{"compound": "low-cristobalite SiO2(101) (single-silanol coverage: 4.9 nm⁻²)", "system": "band of the torsion of OH bonded to Si (one mode per cell) at the reacting site before the step Hf-O-H* + ZrCl4 → Hf-O-ZrCl3* + HCl (earlier: HfCl4 binds at O-H and loses Cl as HCl, then H2O replaces the grafted group's Cl with OH, releasing HCl (three times)), cell covering 1.6 square nanometres", "method": "DFT (PBEsol)", "remark": "not checked against measurements; rough, from few k-points", "IR intensity per cell summed over both in-plane directions [km/mol]": 130}